First-principles data

ωB97M-V/C-PCM//B3LYP-D4 run on Si–O bond cleavage in Si(OSiH3)3-OSiH3 (a cluster model of SiO2) by F⁻ in aqueous solution, 3 further explicit waters, etchant at 1 mol/L, associative path (remark: this method missed its lab check; in ωB97M-V/SMD it lies below a neighboring minimum, so is no barrier from that side) finished: G_rel of the 1st TS (forming Si–F bond, 25 °C, zero at separated reactants) = 45.4 kJ mol⁻¹
rev-vdW-DF2 run on single B-for-W substitution in the uppermost atomic plane of W(100), B relaxes off the site (remark: this method missed its lab check on pure metals) finished: substitution energy of B for W (B referenced to gas-phase BH3 minus 3/2 H2, W to solid W) = -1.73 eV, ΔE_seg (this site minus the equivalent site at 4.6 Å depth) = -3.63 eV
ωB97X-D3(BJ) run on gaseous CO(OH)2, name: carbonic acid finished: zero-point vibrational energy = 1.092 eV, ω_min (harmonic) = 536 cm^-1, maximum harmonic vibrational wavenumber = 3840 cm^-1
r2SCAN run on amorphous In-Zn-O with In:Zn = 1:1, In atom (with a share of the trapped electrons; neighbours O at 2.11, 2.26 and 2.28 Å; nearest metal In at 3.06 Å; 1.67 Å from the defect) at an O vacancy (charge 0; the missing O was bonded to 4 In; nearest metals In at 1.7 Å, In at 2.2 Å, In at 2.3 Å, In at 2.6 Å and Zn at 3.1 Å) (remark: a learned potential made the glass; includes a lasting rearrangement of the glass) finished: change in s-orbital occupation in the atomic sphere relative to the same atom in the defect-free structure = 0.20